crystal	symmetry	system	theory	remark	result	expt.
intermetallic Pd7In	I4/mmm, No. 139	at 2.5 GPa	r²SCAN	-	lattice constant a 3.933 Å; lattice parameter c 15.80 Å; volumetric mass density 11.68 g/cc; mean distance to the closest neighbouring atom 2.770 Å; minimum first-shell distance around In 2.781 Å; d_max from In to its first coordination shell 2.803 Å	-
Li2SnTe3	Cm	Cm order	HSE	-	mean atomic volume 32.4 Å³ per atom	-
BaAgPO4	I-4	-	B3LYP	-	absorption edge at α = 10 μm⁻¹ 7.478 eV; power reflection coefficient at 589 nm 5.449 %; real part of the complex refractive index at 589 nm 1.609; optical extinction coefficient at a wavelength of 589 nm 0.000; real part of the complex refractive index at 193 nm 1.828; optical extinction coefficient at a wavelength of 193 nm 0.089	-
As1 B1 O1 V1	P4/nmm, No. 129	-	MACE-MPA-0 (machine-learned potential)	-	lowest ω_opt(Γ) (< 0 if imaginary) -128.1 cm-1	-
nickel	-	-0.75% strain applied along the [111] axis	TPSS	-	total magnetic moment per atom 0.64 μB per atom	unstrained Ni (fcc, Fm-3m): saturation moment per atom 0.6 μB
Cd1 Pb3 S1 Se3	Amm2, No. 38	Pm-type ordering	GGA-PBEsol	-	power reflection coefficient at 589 nm 52.11 %; real part of the complex refractive index at 589 nm 5.075; optical extinction coefficient at a wavelength of 589 nm 2.342; real part of the complex refractive index at 193 nm 1.130; optical extinction coefficient at a wavelength of 193 nm 1.600	-
β-lead monoxide	Pbcm, No. 57	+0.8% strain applied along the [001] axis	GLLB-SC	doubtful	hole effective mass (harmonic mean over directions) 4.977 m0	-
calomel (dimercury dichloride)	-	-	rev-vdW-DF2	-	effective mass of electrons 0.56 m0	-
nickel aluminum germanide Ni6Al5Ge	Cmmm, No. 65	-	PET-OMat-S (machine-learned potential)	-	Voigt–Reuss–Hill shear modulus 63.21 GPa; polycrystalline Young's modulus (Hill) 167.2 GPa; Poisson's ratio from the Hill-averaged bulk and shear moduli 0.322; longitudinal wave speed cL in a polycrystal 6.133 km/s; aggregate shear-wave velocity VS 3.140 km/s; elastic Debye temperature θD 456.4 K	-
As1 Fe4 La2 N2 P1	Amm2, No. 38	in the ferromagnetic phase	optB88-vdW	-	total magnetic moment per atom 0.00 μB per atom	-
Ge2 Li2 S3	C2/m, No. 12	-	MS2	-	heat of formation -0.71 eV/atom	-
intermetallic CaCo5	P6/mmm, No. 191	-	SCAN	-	average DOS within approximately ±0.2 eV of the Fermi level 0.790 states/eV per atom; spin polarization P close to the Fermi level -72.98 %; max. atomic spin moment ms 1.864 μB	-